Calculated properties

We ran DFT-r2SCAN on HfBa₂O₂S₂ in I4/mmm, no. 139 and found that its mean longitudinal optical phonon energy is 43 meV.